Computed values

YIn6HfO12 [No. 148] / r²SCAN / electrical resistivity of a square nanowire 8 nm wide at 300 K (r2SCAN): 90.3 μΩ cm
Rb4Au7Sn2 [No. 166] / r²SCAN / electrical resistivity of a square nanowire 8 nm wide at 300 K (r2SCAN): 99.3 μΩ cm